First-principles data

In6GaP7 (Imm2), neutral phosphorus vacancy defect (site 1 of 4), simulation box of 28 atoms
functional: TASK
theoretical gap between filled and empty levels: 0.000 eV

LaNbO4 (P2/c), neutral La vacancy, 24-atom cell
functional: HSE06
theoretical gap between filled and empty levels: 2.069 eV
net spin moment of the cell: 3 μB
largest spin moment on one atom: 0.529 μB

ordered InAs0.875Sb0.125 (R3)
functional: HISS
theoretical gap between filled and empty levels: 0.030 eV

ZrI2Cl (Amm2), neutral antisite iodine on the chlorine sublattice, simulation box of 32 atoms
functional: r²SCANh
theoretical gap between filled and empty levels: 0.847 eV

Mn2CoAl (F-43m), Li substituting for Mn (next to 4 Co and 4 Mn), 1 in 16
functional: HSE06
theoretical gap between filled and empty levels: 0.000 eV
net spin moment of the cell: 64 μB
largest spin moment on one atom: 3.782 μB

pyrite-type palladium pernitride (Pa-3), calcium dopant on a palladium site, sublattice concentration 1/8
functional: HSE06
theoretical gap between filled and empty levels: 0.000 eV

reidite (ZrSiO4) (I41/a), Cr substituting for Zr, 1 in 8
functional: HSE12s
theoretical gap between filled and empty levels: 1.595 eV
net spin moment of the cell: 2 μB
largest spin moment on one atom: 2.114 μB

Ge5Si3 (Amm2), Pb substituting for Ge (site 3 of 4), 1 in 20
functional: GFN1-xTB (tight binding)
theoretical gap between filled and empty levels: 0.000 eV

InSeO3F (P21/m), H substituting for O (2-fold site), 1 in 12
functional: MS0
theoretical gap between filled and empty levels: 1.183 eV

ordered Si0.5Ge0.375Sn0.125 (Amm2)
functional: GFN1-xTB (tight binding)
theoretical gap between filled and empty levels: 0.053 eV

LiSbS (P21/m), Se substituting for S, 1 in 8
functional: SG4
theoretical gap between filled and empty levels: 0.018 eV

CoAsO4 (Pnc2), Ir substituting for Co, 1 in 4
functional: PBEsol
theoretical gap between filled and empty levels: 0.000 eV

IrAl3 (P4_2/mnm), platinum dopant on an iridium site, sublattice concentration 1/8
functional: HSE06
theoretical gap between filled and empty levels: 0.000 eV

Ba5Ta4O15 (P-3m1), niobium dopant on a barium site (site 1 of 3), sublattice concentration 1/5
functional: DD-RSH-CAM
theoretical gap between filled and empty levels: 2.506 eV
net spin moment of the cell: 1 μB
largest spin moment on one atom: 0.726 μB

NiGa2O4 (Imma), N substituting for O (next to 3 Ga and 1 Ni), 1 in 16
functional: PBEsol
remark: not the ground state
theoretical gap between filled and empty levels: 0.065 eV

Ni3V2O8 (nickel orthovanadate) (Cmce), molybdenum dopant on a vanadium site, sublattice concentration 1/4
functional: HISS
theoretical gap between filled and empty levels: 1.996 eV
net spin moment of the cell: 11 μB
largest spin moment on one atom: 1.753 μB

Mg2PN3 (Cmc2_1), cadmium dopant on a phosphorus site, 12.5% Cd-doped
functional: HSE06
remark: doubtful: the k-mesh, or the interpolation on it, may be too coarse
theoretical gap between filled and empty levels: 0.345 eV

Na2MgH4Se2O10 (P-1), Ca substituting for Na, 1 in 4
functional: DD-RSH-CAM
theoretical gap between filled and empty levels: 5.077 eV
net spin moment of the cell: 1 μB
largest spin moment on one atom: 0.496 μB

CaMn2Bi2 (P-3m1), Ga substituting for Mn, 1 in 12
functional: r²SCAN
theoretical gap between filled and empty levels: 0.000 eV

In5Ga3P6As2 (Pm), neutral antisite gallium on the indium sublattice (site 2 of 5), simulation box of 32 atoms
functional: PBEsol
theoretical gap between filled and empty levels: 0.167 eV
theoretical widest gap near the Fermi level: 0.213 eV

SbSe (C2/m)
functional: mBEEF
theoretical gap between filled and empty levels: 0.000 eV

Au4Hf2ZrSn4 (I-42m), neutral tin vacancy defect (site 2 of 2), simulation box of 33 atoms
functional: HSE06
theoretical gap between filled and empty levels: 0.172 eV

Mo2S2SeTe (P-6m2), iodine dopant on a selenium site, sublattice concentration 1/6
functional: LDA
remark: doubtful: the moment doesn't fit the electron count, so bands are partly filled on this k-mesh
theoretical gap between filled and empty levels: 0.000 eV

RbLiMoO4 (rubidium lithium molybdate) (Cc), palladium dopant on a lithium site, sublattice concentration 1/4
functional: DD-PBE0
theoretical gap between filled and empty levels: 5.218 eV
net spin moment of the cell: 1 μB
largest spin moment on one atom: 0.717 μB